DFT (LDA) gives zincblende AlP in F-43m a Poisson's ratio (Hill average) of 0.265, a longitudinal speed of sound in a polycrystal of 8.015 km/s, a transverse speed of sound in a polycrystal of 4.530 km/s and an elastic Debye temperature of 552.6 K. As measured, AlP (F-43m) has a Debye temperature of 687 K (300 K).
SevenNet-l3i5 (machine-learned potential) predicts that a neutral vacant magnesium site in MgZn3O4 in Amm2 (32-atom cell, from the pure elements) has a formation energy of 7.71 eV.
DFT-r2SCAN predicts that BaSrCu4O4 in I-4m2 has a formation energy of -1.53 eV per atom.
DFT-PBE gives anatase HfO2 (110) (5.7 Å film) an ionization potential of 6.73 eV.